First-principles data

Within TASK, interstitial H near the interface of SiO2 on relaxed Si0.5Ge0.5(001) (8.6 Å into the Si0.5Ge0.5 from interface 1, bonded to 2 Si at charge +1, bonded to 1 Si at charge -1) (remark: one site in one model; the same calculation in HSE06 missed its lab check) is found to have a Fermi level position above the Si0.5Ge0.5 VBM where the stable charge state changes between +1 and -1 of 0.27 eV.
Within hybrid DFT (HSE06), interstitial H near the interface of HfO2/SiO2 on Si0.5Ge0.5(001) strained to Si (1.3 Å into the amorphous SiO2 from interface 1, the upper (001) face of Si0.5Ge0.5 against SiO2, bonded to 1 Si at charge +1, bonded to 1 Si at charge -1) (remark: one site in one model; one charge is only metastable; its rebonding leaves an atom further out short of a bond; this method missed its lab check) is found to have a Fermi level position above the Si0.5Ge0.5 VBM where the stable charge state changes between 0 and -1 of -0.20 eV, an energy from the 0/-1 defect transition level up to the Si0.5Ge0.5 CBM of 0.93 eV, a Fermi level above the amorphous SiO2 VBM at which charge states 0 and -1 have equal formation energy of 4.20 eV, a thermodynamic transition level (0/-1), energy below the conduction band minimum of amorphous SiO2 of 3.28 eV, a Fermi level above the amorphous HfO2 VBM at which charge states 0 and -1 have equal formation energy of 3.51 eV and a thermodynamic transition level (0/-1), energy below the conduction band minimum of amorphous HfO2 of 2.04 eV.